Simulation summary

## SnCl4 on Si(100)-(2×1) bearing an OH–H pair on every dimer in the same-side (non-alternating) arrangement along the row, molecular adsorption, coverage 0.85 nm⁻²
r2SCAN+rVV10 results
remark: at best metastable, as a reacted form is lower in r2SCAN+rVV10
shortest Sn-O bond length between adsorbate and surface: 2.26 Å
smallest H-acceptor separation among surface-donated O-H···Cl hydrogen bonds: 2.45 Å
maximum change in Sn–Cl bond length upon adsorption: 0.058 Å